First-principles data

Within r2SCAN+rVV10, F2 adsorbed on a free-standing hexagonal BN monolayer (adsorbed as the whole molecule, 0.74 per square nanometre) (remark: at best metastable, as a reacted form is lower in r2SCAN+rVV10) is found to have a shortest nonbonded F···N distance between adsorbate F and surface N of 2.21 Å and a largest adsorption-induced change in F-F bond length of 0.114 Å. Within rev-vdW-DF2, CH3NCHCH adsorbed on CoSi(100) exposing both Co and Si atoms is found to have a shortest C–Si bond length between adsorbate and surface of 1.90 Å, a shortest C–Co bond length between adsorbate and surface of 2.07 Å, a shortest N–Co bond length between adsorbate and surface of 1.95 Å, an intra-adsorbate C–H bond length of 1.10 Å, an intra-adsorbate C–C bond length of 1.45 Å and a longest C–N bond in the adsorbed species of 1.47 Å. Within HSE06 (relaxed in HSE06), O interstitial in an amorphous In-Ga mixed oxide (In:Ga = 3:1 by moles of metal) (where, in charge state 0, a peroxide bond joins an O lying 2.11 and 2.13 Å from two In atoms to an O lying 2.12 Å from In and 2.14 Å from Ga) (remark: a learned potential made the glass; not checked against measurements, and a related check on crystals missed; the RPA puts such levels lower in energy; one site in one model; includes a lasting rearrangement of the glass) is found to have a (2-/0) level's depth below the conduction band minimum of 0.66 eV. HfI4 adsorbed on a full inhibitor layer of (dimethylamino)trimethylsilane (bound by SiMe3(NMe2) → SiC5H14N* + ½ H2; 2.0 per nm²), less one molecule per cell, on bare (110) face of tungsten (1.48 nm² slab cell, gas phase at 10 Pa) was studied in transition-state theory on rev-vdW-DF2//r2SCAN+rVV10 (remark: not checked against measurements; with estimated vibrations), where its log10 of the equilibrium fractional coverage by the intact molecule at 250 °C, ignoring reactions equals 0.0. the fcc copper (111) junction with a 4-atomic-plane hcp ruthenium (0001) liner (written from the bottom layer up, lattice-matched with 13:12:13 surface cells, strains up to 1.8%, close-packed rows misoriented by 16° at the lower interface and 16° at the upper, upper lead in the same crystal orientation as the lower) was studied in DFT (r2SCAN) (remark: this method missed its lab check; an idealized interface), where its work of adhesion Wad at the Ru/upper Cu interface equals 3.29 J m-2. The reaction [C4H10N]H* + Ru(EtCp)2 → [C4H10N]Ru(EtCp)* + EtCpH (Ru(EtCp)2 = bis(ethylcyclopentadienyl)ruthenium) at a full inhibitor layer of butylamine (bound by BuNH2 → C4H11N*; 1.7 per nm²), less one molecule per cell, on amorphous Si3N4 surface with 4.3 NH2 nm⁻² and 4.3 NH nm⁻² (surface cell area 1.16 nm²) was studied in ωB97M-V//r2SCAN+rVV10 (remark: not checked against measurements; from a constrained structure, not a true saddle; its edge-sharing tetrahedra may be unusually reactive; one patch of a glass that a learned potential made; the slab has a lower form), where its ETS relative to the separated reactants equals 4.02 eV and its reaction barrier from the adsorbed state equals 5.21 eV. gaseous Mo(C6H6) (name: (benzene)molybdenum) was studied in ωB97M-V//ωB97X-D3(BJ) (remark: not checked against measurements), where its vertical ionisation energy (VIE) equals 5.89 eV, its adiabatic ionisation potential (AIP) equals 5.89 eV, its electron affinity (vertical) equals 0.29 eV, its EA_adiab equals 0.35 eV and its VDE (anion) equals 0.31 eV. Within r2SCAN+rVV10, the band of the symmetric C-H stretch of CH3 bonded to O (3 modes per cell) at the reacting site after the step O-H* + Hf(OMe)4 → O-Hf(OMe)3* + MeOH on (101)-oriented alpha-cristobalite SiO2 with 4.9 Q3 Si-OH surface sites per nm² (1.6 nm² surface cell) (remark: such values missed their lab check in r2SCAN+rVV10; the product may have lower forms) is found to have a harmonic wave number of the lowest-energy mode in the band of 2981 cm^-1 and an upper end of the band's harmonic frequency range of 2986 cm^-1. Within rev-vdW-DF2, rutile NiF2 (remark: not checked against measurements; open d shells are described poorly without a U) is found to have an E_form of -1.77 eV per atom. When it is measured, the formation enthalpy is -651.4 kJ/mol (298 K). Within hybrid DFT (HSE06), silicon-site bismuth next to a silicon vacancy in 4H-SiC (space group No. 186) (at the lowest point of the migration energy curve) (remark: a rival form or path lies close; the supercell may bias an open shell's anisotropy; not checked against measurements) is found to have an algebraically smallest eigenvalue of Pij, the elastic dipole tensor, in the -2 charge state with EF at the valence-band edge (positive if the crystal expands) of -7.4 eV, a median eigenvalue of Pij for q = -2 and EF = Ev (positive = lattice expansion) of 12.9 eV and a highest principal component of the elastic dipole tensor, P_max (charge state -2, Fermi level at the valence band maximum, positive for expansion of the host) of 19.0 eV. Within r2SCAN on HSE06 geometries, oxygen-site fluorine next to oxygen-site nitrogen in monoclinic HfO2 (charge -1, spin 1/2, on the O site with 4 Hf at a mean 2.20 Å and the O site with 3 Hf at a mean 2.08 Å, about C1 symmetry, nucleus: N with 4 Hf at 2.11 to 2.19 Å, part of the defect, 4.56 Å from the atom with the most spin) (remark: in a test radical the isotropic part was over 25% off the all-electron value) is found to have a ¹⁴N Fermi contact hyperfine constant of 0.26 MHz and a dipolar hyperfine coupling T of ¹⁴N (A∥ = A_iso + 2T) of 0.09 MHz. Within hybrid DFT (HSE06), zirconium-site aluminum next to oxygen-site nitrogen in ordered Hf0.5Zr0.5O2 (space group No. 7) (atomically ordered alloy, global-minimum geometry for each charge state q) (remark: the supercell may bias an open shell's anisotropy; not checked against measurements) is found to have a Fermi level above EV at which the stable charge state changes between +3 and +1, for a hydrostatic volume change of -1.5% of 2.059 eV, a Fermi level above EV at which the stable charge state changes between +3 and +1, for a hydrostatic volume change of +1.5% of 2.072 eV, a CTL (+3/+1) referenced to the valence band edge, -2% in-plane biaxial strain on (001) of 2.002 eV, a CTL (+3/+1) referenced to the valence band edge, +2% in-plane biaxial strain on (001) of 2.131 eV, a (+3/+1) charge transition level above the VBM at -1% strain under uniaxial stress along [100] of 2.033 eV and a (+3/+1) charge transition level above the VBM at +1% strain under uniaxial stress along [100] of 2.089 eV. Within r2SCAN-D4/SMD//B3LYP-D4, the aqueous cleavage of the In-O bond of In(OH)2(H2O)-OGa(OH)2(H2O) (a cluster model of an oxide of In, Ga, Zn or Sn, such as IGZO or ITO) by oxalic acid (3 further explicit waters, etchant at 1 mol/L, a path on which the metal first binds the new group) (remark: this method missed its lab check; the change with temperature is unreliable; the metal has fewer neighbors than in many solids, so may react far more easily than its film; the metal may hold too few waters; ωB97M-V's barriers on metals are below measured ones; forms with a further bridge, which can be much lower, were left out) is found to have a log₁₀(k_TST/s⁻¹) per bond (80 °C, [etchant] = 1 M) of 2.4. An In atom (bonded to 4 O and 1 H; to 5 O without the defect; 1.96 Å from the defect) at an O vacancy holding one H (charge +1; as H on metal; the missing O was bonded to 1 In, 1 Ga and 1 Zn; nearest metals Ga at 2.0 Å, In at 2.1 Å, Zn at 2.7 Å, In at 3.1 Å and Ga at 3.4 Å) in InGaZnO4 (amorphous, quench rate = 270 K/ps) was studied in DFT (r2SCAN) (remark: not checked against measurements; a learned potential made the glass; without the cell's charged background, about 0.2 eV higher per unit of positive charge; with the core hole its sign may differ), where its initial-state contribution to the In 1s binding energy shift from the average over In atoms in the defect-free film equals 0.23 eV and its initial-state In 1s core-level binding energy shift relative to the same atom in the defect-free structure equals 0.48 eV. Within r2SCAN+rVV10, Pca2₁ Hf0.5Zr0.5O2 with 6.25% Gd on cation sites, compensated by vacancies on 1.56% of O sites (coherently strained (001) film, 0% biaxial, disorder represented by one Hf15Zr15Gd2O63 quasirandom cell, single ferroelectric domain, 1-axis long, 3-axis parallel to the fluorite-referenced polarization) (remark: not checked against measurements) is found to have an effective thin-film piezoelectric coefficient d33,f (substrate-clamped, along the surface normal) of -4.12 pm/V. Pca2₁ ZrO2 with 3.12% Ba on cation sites, compensated by vacancies on 1.56% of O sites (coherently strained (001) film, -2% biaxial, disorder represented by one Zr31BaO63 quasirandom cell, single ferroelectric domain, 1-axis long, 3-axis parallel to the fluorite-referenced polarization) was studied in DFT (r2SCAN) (remark: not checked against measurements), where its elastic stiffness constant C11 equals 408 GPa, its elastic stiffness constant C22 equals 354 GPa, its elastic stiffness constant C33 equals 378 GPa, its elastic stiffness constant C23 equals 133 GPa, its elastic stiffness constant C13 equals 124 GPa and its elastic stiffness constant C12 equals 173 GPa. SiHF2 adsorbed on the Ir (111) facet was studied in rev-vdW-DF2, where its net Bader charge of the adsorbate equals 0.39 e, its work function change upon adsorption at one adsorbate per 1.03 nm² equals 0.35 eV and its highest harmonic vibrational frequency of the adsorbate equals 2151 cm^-1. C15 TiCr2 (monocrystalline with (110) top facet, current flow in the plane of that facet and normal to [1-10], zero surface specularity) was studied in r2SCAN + a Boltzmann size-effect model (remark: not checked against measurements; its bulk resistivity comes from a calculation that missed its lab check), where its electrical resistivity as a 5 nm thin film at 295 K equals 27.6 μΩ-cm, its electrical resistivity as a 10 nm thin film at 295 K equals 21.1 μΩ-cm and its electrical resistivity as a 20 nm thin film at 295 K equals 17.5 μΩ-cm. The etch step *Al + *OH + HF(g) + H2O(g) → *Al-F + H2O(g) + H2O(g) (HF turning OH into H2O, with H2O as the proton's relay) on OH/H2O-terminated AlN(0001) (3:1 ratio, all topmost Al sites occupied) (cell area 1.00 nm²) was studied in HSE06-D3(BJ)//r2SCAN+rVV10 (remark: not checked against measurements; a lower path may exist; other bonds change too; the polar slab has an unscreened field; the surface is metastable, as it has a lower form), where its activation barrier (from an intermediate) equals 0.72 eV, its TS energy relative to isolated reactants equals -0.68 eV, its activation energy of the reverse reaction starting from the adsorbed products equals 0.89 eV and its overall activation barrier including desorption (largest uphill energy difference from any state to a later one) equals 1.20 eV. Within PBEsol ΔSCF on r2SCAN+rVV10 geometries, an O atom (bonded to H and C) of gaseous 1-methoxy-2-methyl-2-propanol (Hmmp) (isolated molecular species) is found to have an O 1s ionization potential (IP, relative to vacuum, aligned to one experimental line) of 538.11 eV and an oxygen 1s core-electron binding energy shift (ΔCEBE) from O bonded to 2 H in gaseous H2O of -1.79 eV. Within transition-state theory on HSE06-D3(BJ)//r2SCAN+rVV10, the reaction Sn (second layer) + Si (top layer) → Sn (top layer) + Si (second layer) (direct exchange between the top two layers; the two bonded atoms swap places directly, with no adatom or vacancy to help) on H-covered Si(001)-2×1 (2.36 nm² cell) (remark: not checked against measurements) is found to have a log10 k (k in s⁻¹) at 400 °C of -9.0, a log10 k (k in s⁻¹) at 600 °C of -3.7, a log10 k (k in s⁻¹) at 800 °C of -0.3 and a log10 k (k in s⁻¹) at 1000 °C of 1.9. Gallium-site silicon next to a native oxygen interstitial in beta-Ga2O3 (most favourable atomic arrangement for each defect charge) was studied in hybrid DFT (HSE06) (remark: not checked against measurements), where its change in charged-state formation energy at EF = VBM, q = +1, hydrostatic ΔV/V = -1.5% equals 120 meV, its change in charged-state formation energy at EF = VBM, q = +1, hydrostatic ΔV/V = +1.5% equals -117 meV, its change in defect formation energy at -2% biaxial strain in the (001) plane for charge state +1, with the Fermi level at the VBM equals -13 meV, its change in defect formation energy at +2% biaxial strain in the (001) plane for charge state +1, with the Fermi level at the VBM equals 138 meV, its change in defect formation energy at -1% strain under uniaxial stress along [100], charge state +1, Fermi level at the VBM equals 4 meV and its change in defect formation energy at +1% strain under uniaxial stress along [100], charge state +1, Fermi level at the VBM equals -5 meV. Within ωB97M-V//ωB97X-D3(BJ), the gas-phase dissociation TiMe2⁺ → TiMe⁺ + CH3 (remark: not checked against measurements) is found to have an energy of dissociation at 0 K of 2.32 eV. the gas-phase dissociation SiH(NEt2) → Si(NEt2) + H was studied in CCSD(T)//ωB97X-D3(BJ) (remark: not checked against measurements), where its D_0 equals 3.23 eV.